{"formula": "AlGaIn3P5", "sg": "Cm", "case": "(010) surface, 4.0 Å thin film", "xc": "r2SCAN+rVV10", "conduction band minimum below the vacuum level [eV]": 3.59}
{"formula": "tetragonal hafnium(IV) oxide", "case": "(100) surface, 5.3 Å thin film", "xc": "PBE", "conduction band minimum below the vacuum level [eV]": 2.11, "experiment": "HfO2 (phase not stated): electron affinity = 2.5 eV"}
{"formula": "cadmium dichloride", "sg": "R-3m", "case": "isolated sheet, 4 monolayers", "xc": "LAK", "conduction band minimum below the vacuum level [eV]": 3.94}
{"formula": "ScAlN2", "sg": "P4/mmm", "case": "(110) surface, 4.3 Å film", "xc": "HSEsol", "conduction band minimum below the vacuum level [eV]": 2.10}
{"formula": "AlAsINa", "sg": "Fmmm", "case": "(110) surface, 8.8 Å thin film", "xc": "LDA", "conduction band minimum below the vacuum level [eV]": 3.91}
{"formula": "ceria (CeO2)", "sg": "Fm-3m", "case": "(111) surface, 6.3 Å film", "xc": "PBE", "conduction band minimum below the vacuum level [eV]": 4.47, "experiment": "CeO2 (Fm-3m): electron affinity = 4 eV (from conduction band minimum versus vacuum)"}
{"formula": "C3GeSi3Sn", "sg": "P3m1", "case": "(11-20) surface, 6.7 Å thin film", "xc": "PBE", "conduction band minimum below the vacuum level [eV]": 4.06}
{"formula": "CdPbSSe", "sg": "R3m", "case": "(11-20) surface, 8.1 Å thin film", "xc": "LDA", "conduction band minimum below the vacuum level [eV]": 3.67}
{"formula": "S3Se4Sn4Te", "sg": "P3m1", "case": "isolated sheet, 1L nanosheet", "xc": "optB86b-vdW", "conduction band minimum below the vacuum level [eV]": 5.40}
{"formula": "Pb7S6Se", "sg": "C2/m", "case": "(100) surface, 8.6 Å thin film", "xc": "r²SCAN", "conduction band minimum below the vacuum level [eV]": 3.83}
{"formula": "Pb3S2Se", "sg": "Imm2", "case": "(100) surface, 4.3 Å film", "xc": "WC", "conduction band minimum below the vacuum level [eV]": 3.16}
{"formula": "monoclinic zirconium(IV) oxide", "sg": "P21/c", "case": "(001) surface, 5.2 Å thin film", "xc": "PBEsol", "conduction band minimum below the vacuum level [eV]": 3.16, "experiment": "ZrO2 (phase not stated): electron affinity = 2.07 eV"}
{"formula": "ordered InP0.2As0.8", "sg": "I-4m2", "case": "(100) surface, 8.7 Å thin film", "xc": "PBE", "conduction band minimum below the vacuum level [eV]": 4.11}
{"formula": "ordered Hf0.5Zr0.5O2", "sg": "C2/m", "case": "(100) surface, 5.9 Å thin film", "xc": "PBEsol", "remark": "doubtful: the cells may differ in a second way, such as a distortion that only some of them made, so their differences needn't come from the stated change", "conduction band minimum below the vacuum level [eV]": 2.73}
{"formula": "LiNbO3-type zinc metagermanate", "sg": "R3c", "case": "(11-20) surface, 7.5 Å thin film", "xc": "PBEsol", "conduction band minimum below the vacuum level [eV]": 5.68}
{"formula": "cubic BAs", "sg": "F-43m", "case": "(110) surface, 8.5 Å film", "xc": "r²SCAN", "conduction band minimum below the vacuum level [eV]": 4.71}